Simulation summary

Compound  Case  Method  Remark  Adsorption energy before reaction (negative if bound) [eV]
hydroxylated α-cristobalite SiO2(101) (4.9 OH/nm², single silanols)  etch step (*O)3SiCl + H2O(g) → (*O)2SiCl(OH) + *OH (H2O breaking the Si-O back bond), 1.63 nm² supercell  RPBE//r²SCAN+rVV10  not checked against measurements  -0.40